Computed values

compound; system; theory; remark; ν_harm [1/cm]
wurtzite GaN; beryllium–iron complex (Beᵢ–Fe_Ga), charge 0, Cs symmetry, local vibrational mode: the 3rd highest of 4 found about its light atoms, in a phonon gap; HSE06 at r2SCAN's lattice; its lab check passed, but had no case like this; 401